First-principles data

Compound & Symmetry & System & Method & Remark & Result \\
\hline
InTi$_3$C & Cmmm, no. 65 & on the lattice of Ti3InN & HSE06 & - & mean density of states in a window of roughly ±0.2 eV centred on E$_F$ 0.371 states/eV per atom \\
MoSiB$_4$ & P6/mmm, no. 191 & on the lattice of MoAlB4 & HSE06 & - & mean density of states in a window of roughly ±0.2 eV centred on E$_F$ 0.395 states/eV per atom \\
GaCuMo$_4$ & I422, no. 97 & on the lattice of Ta4CuGa & PBEsol & - & mean density of states in a window of roughly ±0.2 eV centred on E$_F$ 0.714 states/eV per atom; unscreened plasma energy averaged over polarisation directions 2.593 eV; ħω_p,ab 2.399 eV; c-axis Drude plasma frequency 2.943 eV; direction-averaged ρλ 22.24 10⁻¹⁶ Ω m²; basal-plane resistivity scaling figure of merit (ρ$_{0λ}$) 24.57 10⁻¹⁶ Ω m² \\
W$_2$Si$_3$C$_5$ & P3m1, no. 156 & - & OFR2 & - & mean density of states in a window of roughly ±0.2 eV centred on E$_F$ 0.359 states/eV per atom \\
Ga$_2$AgPdLa & I-4m2, no. 119 & - & BEEF-vdW & - & mean density of states in a window of roughly ±0.2 eV centred on E$_F$ 0.833 states/eV per atom \\
ZnAuPd & I4mm, no. 107 & +2.25% biaxial strain in the (001) plane, other dimensions held & PBEsol & - & mean density of states in a window of roughly ±0.2 eV centred on E$_F$ 0.317 states/eV per atom; average Fermi velocity 8.414 10⁵ m/s; energy relative to the unstrained structure 15.11 meV atom⁻¹; mean in-plane normal stress in the tension-positive convention 6.662 GPa \\
GaHf$_2$Sb$_3$ & P-4m2, no. 115 & on the lattice of Hf2SnSb3 & r2SCAN+SOC & - & mean density of states in a window of roughly ±0.2 eV centred on E$_F$ 0.405 states/eV per atom \\
CaMgLuWO6 & Cm & - & r2SCAN+D3(BJ) & - & mean density of states in a window of roughly ±0.2 eV centred on E$_F$ 0.445 states/eV per atom \\
Al$_4$Ni$_3$Rh & Im-3m, no. 229 & - & LAK & - & mean density of states in a window of roughly ±0.2 eV centred on E$_F$ 0.570 states/eV per atom \\
WVS3Se & P3m1 & +1% biaxial strain in the (0001) plane & r2SCAN+D3(BJ) & - & mean density of states in a window of roughly ±0.2 eV centred on E$_F$ 0.249 states/eV per atom; spin polarization P close to the Fermi level -57.76 %; largest atomic spin magnetic moment 0.965 Bohr magnetons; energy relative to the unstrained structure 2.928 meV atom⁻¹; mean in-plane normal stress in the tension-positive convention 2.435 GPa \\
Sn$_4$SiGe$_3$ & R3m, no. 160 & - & MS0 & - & mean density of states in a window of roughly ±0.2 eV centred on E$_F$ 0.099 states/eV per atom \\
Ta$_2$HfS$_4$Se$_2$ & P-3m1, no. 164 & - & rVV10 & - & mean density of states in a window of roughly ±0.2 eV centred on E$_F$ 0.500 states/eV per atom; Voigt–Reuss–Hill shear modulus 26.81 GPa; polycrystalline Young's modulus (Hill) 66.61 GPa; elastic modulus C$_{11}$ 135.3 GPa; elastic modulus C$_{12}$ 32.21 GPa; elastic modulus C$_{13}$ 13.66 GPa \\
SnOs$_2$Ti & Fm-3m, no. 225 & - & v2-sregTM & - & mean density of states in a window of roughly ±0.2 eV centred on E$_F$ 0.034 states/eV per atom \\
AlCuMo$_3$Nb$_3$ & Pmm2, no. 25 & - & PBEsol & - & mean density of states in a window of roughly ±0.2 eV centred on E$_F$ 1.113 states/eV per atom \\
CrB-type YSi & Cmcm & - & PBEsol & - & mean density of states in a window of roughly ±0.2 eV centred on E$_F$ 0.533 states/eV per atom; average Fermi velocity 4.211 10⁵ m/s \\
Al$_2$NiCo$_2$ & R3m, no. 160 & - & optPBE-vdW & - & mean density of states in a window of roughly ±0.2 eV centred on E$_F$ 0.901 states/eV per atom; spin polarization P close to the Fermi level -52.20 %; largest atomic spin magnetic moment 0.967 Bohr magnetons \\
RuNbGe & P-6m2, no. 187 & - & WC & - & mean density of states in a window of roughly ±0.2 eV centred on E$_F$ 0.500 states/eV per atom; average Fermi velocity 5.676 10⁵ m/s \\
ZnNi$_2$Sb & Fm-3m, no. 225 & - & HSE06 & - & mean density of states in a window of roughly ±0.2 eV centred on E$_F$ 0.269 states/eV per atom; average Fermi velocity 9.296 10⁵ m/s \\
Al$_{2}$BiSbTe$_{4}$ & No. 10 & - & TM & doubtful: it relaxed to a cell whose proportions differ from the given one's by over 8% & mean density of states in a window of roughly ±0.2 eV centred on E$_F$ 0.446 states/eV per atom \\
AgPt2Zn & I-4m2 & - & rev-vdW-DF2 & - & mean density of states in a window of roughly ±0.2 eV centred on E$_F$ 0.558 states/eV per atom; average Fermi velocity 4.563 10⁵ m/s \\
ZnCo$_4$Hf$_3$ & R-3m, no. 166 & - & PBEsol & - & mean density of states in a window of roughly ±0.2 eV centred on E$_F$ 0.548 states/eV per atom; spin polarization P close to the Fermi level 28.27 %; Voigt–Reuss–Hill shear modulus 66.86 GPa; polycrystalline Young's modulus (Hill) 177.7 GPa; elastic modulus C$_{11}$ 271.8 GPa; elastic modulus C$_{12}$ 131.2 GPa \\
V3Zn & P4/mmm & - & LDA & - & mean density of states in a window of roughly ±0.2 eV centred on E$_F$ 0.964 states/eV per atom; average Fermi velocity 2.617 10⁵ m/s; Voigt–Reuss–Hill shear modulus 53.75 GPa; polycrystalline Young's modulus (Hill) 147.0 GPa; elastic modulus C$_{11}$ 278.3 GPa; elastic modulus C$_{12}$ 153.8 GPa \\
Na2BaPtO4 & I-4m2 & - & r2SCAN & - & mean density of states in a window of roughly ±0.2 eV centred on E$_F$ 1.201 states/eV per atom \\
Ru$_2$LaSiAs & I4mm, no. 107 & -1% biaxial strain in the (001) plane & PBEsol & - & mean density of states in a window of roughly ±0.2 eV centred on E$_F$ 0.472 states/eV per atom; energy relative to the unstrained structure 3.590 meV atom⁻¹; mean in-plane normal stress in the tension-positive convention -3.145 GPa \\
InScSe$_2$ & R3m, no. 160 & - & PBEsol & - & mean density of states in a window of roughly ±0.2 eV centred on E$_F$ 0.079 states/eV per atom; Voigt–Reuss–Hill shear modulus 25.92 GPa; polycrystalline Young's modulus (Hill) 65.42 GPa; elastic modulus C$_{11}$ 76.90 GPa; elastic modulus C$_{12}$ 25.88 GPa; elastic modulus C$_{13}$ 27.61 GPa \\
Al$_5$Ru & P-3m1, no. 164 & - & LDA & - & mean density of states in a window of roughly ±0.2 eV centred on E$_F$ 0.445 states/eV per atom \\
SnCd$_2$Ti & P4/mmm, no. 123 & - & LDA & - & mean density of states in a window of roughly ±0.2 eV centred on E$_F$ 0.460 states/eV per atom; average Fermi velocity 4.716 10⁵ m/s \\
AlWO$_4$ & Cmmm, no. 65 & - & r2SCAN & - & mean density of states in a window of roughly ±0.2 eV centred on E$_F$ 0.159 states/eV per atom \\
SnAlSr & P-6m2, no. 187 & - & HSE06 & - & mean density of states in a window of roughly ±0.2 eV centred on E$_F$ 0.329 states/eV per atom; average Fermi velocity 7.379 10⁵ m/s; Voigt–Reuss–Hill shear modulus 29.63 GPa; polycrystalline Young's modulus (Hill) 72.13 GPa; elastic modulus C$_{11}$ 104.6 GPa; elastic modulus C$_{12}$ 44.10 GPa \\
InY$_3$O & Pm-3m, no. 221 & - & SG4 & - & mean density of states in a window of roughly ±0.2 eV centred on E$_F$ 0.562 states/eV per atom; Voigt–Reuss–Hill shear modulus 53.05 GPa; polycrystalline Young's modulus (Hill) 132.6 GPa; elastic modulus C$_{11}$ 158.1 GPa; elastic modulus C$_{12}$ 53.25 GPa; elastic modulus C$_{44}$ 53.47 GPa \\
Ag$_3$Ni$_2$ & R-3m, no. 166 & - & PBEsol & - & mean density of states in a window of roughly ±0.2 eV centred on E$_F$ 0.809 states/eV per atom; spin polarization P close to the Fermi level -34.51 %; Voigt–Reuss–Hill shear modulus 52.79 GPa; polycrystalline Young's modulus (Hill) 141.9 GPa; elastic modulus C$_{11}$ 246.0 GPa; elastic modulus C$_{12}$ 118.8 GPa \\
InPd$_7$ & Fm-3m, no. 225 & - & mBEEF & doubtful & mean density of states in a window of roughly ±0.2 eV centred on E$_F$ 1.299 states/eV per atom \\